Within r²SCAN, a complex of a gallium substitutional on silicon and a sulfur substitutional on carbon in 4H-silicon carbide (polytype 4H, total charge Q = +1, local symmetry Cs) is found to have a mean distance from S to 3 Si neighbours (for the defect's S) of 2.153 Å and a net spin moment of 0 μB.